Computed values

zinc-blende InAs (F-43m); r2SCAN+rVV10; ρ 5.60 g/cc; decomposition energy ΔEd (compound minus competing phases) -274 meV per atom; cohesive energy Ec 3.21 eV/atom; vs lab value: density = 5.667 g/cm³ (cubic, 300 K), cohesive energy = 3.1 eV per atom (298 K)
K2Cu2ThS4 (C2/m); DFT-r2SCAN; ρ 4.50 g/cc; decomposition energy ΔEd (compound minus competing phases) 1 meV per atom; cohesive energy Ec 4.45 eV/atom
TcBe2 (P63/mmc); DFT-r2SCAN; ρ 6.65 g/cc; decomposition energy ΔEd (compound minus competing phases) -94 meV per atom; cohesive energy Ec 5.04 eV/atom; DOS at EF 0.39 per eV per atom
LiPtH (P4/mmm); vdW-DF-cx; ρ 11.65 g/cc; decomposition energy ΔEd (compound minus competing phases) 26 meV per atom; DOS at EF 0.22 per eV per atom